Computed values

As measured, GaP (F-43m) has a surface energy of 2 J/m² (single crystal, (111) face, indentation bend fracture). At the PW91 level, a wurtzite gallium monophosphide(11-20) slab (P63mc, hexagonal) (7.7 Å thick film) shows a surface energy of 0.65 J/m². According to optB88-vdW, arsenic at the sulfur position (AsS) (next to 3 Nb) in TaNbS2Se2 (P3m1, trigonal) (12.5% As substitution) has a density of states within about 0.4 eV of the Fermi level of 0.648 states/eV per atom.